{"compound": "C14 HfOs₂", "system": "(101̄0) slab, 9.0 Å film", "method": "r²SCAN", "work function [eV]": 4.17}
{"compound": "antifluorite Ir₂P", "system": "(111) slab, 12.9 Å film", "method": "rev-vdW-DF2", "work function [eV]": 5.27}
{"compound": "black As", "system": "two-dimensional crystal, 3 layers", "method": "LDA", "work function [eV]": 4.44, "experiment": "As (R-3m): work function = 4.79 eV (photoelectric)"}
{"compound": "CdMgO2", "space_group": "R-3m", "system": "(10-10) surface, 4.5 Å film", "method": "PBEsol", "work function [eV]": 4.71}
{"compound": "Cu", "system": "(001) slab, 14.5 Å film", "method": "PBEsol", "work function [eV]": 4.64, "experiment": "work function = 4.59 eV (fcc, single crystal, (001) face)"}
{"compound": "L12 TiZn3", "space_group": "Pm-3m", "system": "(111) surface, 11.1 Å film", "method": "PBE", "work function [eV]": 3.83}
{"compound": "TiWMoNi", "space_group": "F-43m", "system": "(110) surface, 8.7 Å film", "method": "PBE", "work function [eV]": 4.58}
{"compound": "TiN", "system": "(001) slab, 4.2 Å film", "method": "PBE", "work function [eV]": 2.55, "experiment": "TiN (Fm-3m): work function = 4.6 eV"}
{"compound": "NiAl", "system": "thin film exposing the (110) face, about 8 Å thick, with Pt for the outermost Al", "method": "revPBE", "work function [eV]": 4.94}
{"compound": "tetragonal NbP", "space_group": "I4₁md", "system": "(110) slab, 4.7 Å film", "method": "PBEsol", "work function [eV]": 4.70}
{"compound": "AlSb", "system": "thin film exposing the (100) face, about 14 Å thick, with As for the outermost Sb", "method": "r²SCAN+rVV10", "work function [eV]": 4.35}
{"compound": "B1 InN", "system": "(110) slab, 8.2 Å film", "method": "PBEsol", "work function [eV]": 4.49}
{"compound": "CeTe", "space_group": "Pm-3m", "system": "(110) surface, 10.6 Å film", "method": "r²SCAN+D3(BJ)", "remark": "doubtful", "work function [eV]": 2.76}
{"compound": "trigonal NiCo₂Ge₂", "space_group": "P3m1", "system": "(112̄0) slab, 7.7 Å film", "method": "LDA", "work function [eV]": 5.07}
{"compound": "oP10-FeB₄", "system": "(010) slab, 5.3 Å film", "method": "WC", "work function [eV]": 5.94}
{"compound": "orthorhombic TiCoCuAl", "space_group": "Pmm2", "system": "(110) slab, 4.4 Å film", "method": "PBEsol", "work function [eV]": 4.60}
{"compound": "trigonal ZnPbNP", "space_group": "P3m1", "system": "(112̄0) slab, 5.7 Å film", "method": "rVV10", "work function [eV]": 5.35}
{"compound": "Ag", "system": "(111) slab, 18.7 Å film", "method": "PBEsol", "work function [eV]": 4.55, "experiment": "work function = 4.42 eV (single crystal, (111) face)"}
{"compound": "CuIn4", "space_group": "Ccce", "system": "(110) surface, 10.9 Å film", "method": "LDA", "work function [eV]": 4.33}
{"compound": "auricupride (AuCu₃)", "system": "(111) slab, 8.6 Å film", "method": "PBE", "work function [eV]": 4.57}
{"compound": "hexagonal BiPd", "space_group": "P6₃/mmc", "system": "(112̄0) slab, 8.5 Å film", "method": "PBE", "work function [eV]": 4.30}
{"compound": "CdBrI", "system": "S substituting for Br in a sheet, under -0.8% of biaxial strain in its plane, 1 in 12", "method": "PBEsol", "remark": "doubtful", "work function [eV]": 6.49}
{"compound": "NaBi", "system": "(110) film, about 12 Å thick ({100} on the underlying cubic axes)", "method": "RPBE", "work function [eV]": 3.42}
{"compound": "cubic TaW₃", "space_group": "Fm3̄m", "system": "(110) slab, 6.7 Å film", "method": "LDA", "work function [eV]": 5.07}
{"compound": "Pt2Mo-type VNi2", "space_group": "Immm", "system": "(100) surface, 7.5 Å film", "method": "PBEsol", "work function [eV]": 4.52}
{"compound": "FeB-type MnB", "system": "(001) slab, 6.2 Å film", "method": "PBE", "work function [eV]": 4.74}
{"compound": "monoclinic HfWO₄", "space_group": "P2₁", "system": "(001) slab, 15.6 Å film", "method": "r²SCAN", "work function [eV]": 2.64}
{"compound": "TiCoSi", "space_group": "P-62m", "system": "(10-10) surface, 15.6 Å film", "method": "PBE", "work function [eV]": 3.90}
{"compound": "SrSi₂", "system": "thin film exposing the (001) face, about 8 Å thick, with Ge for the outermost Si", "method": "r²SCAN+D3(BJ)", "work function [eV]": 3.67}
{"compound": "orthorhombic ordered WGe₀.₅Si₁.₅", "space_group": "Amm2", "system": "(010) slab, 9.1 Å film", "method": "LDA", "work function [eV]": 4.64}
{"compound": "MoReSe4", "space_group": "Cm", "system": "sheet, 2 layers", "method": "LDA", "work function [eV]": 4.51}
{"compound": "InGaBi2", "space_group": "R-3m", "system": "(11-20) surface, 4.3 Å film", "method": "PBE", "work function [eV]": 4.28}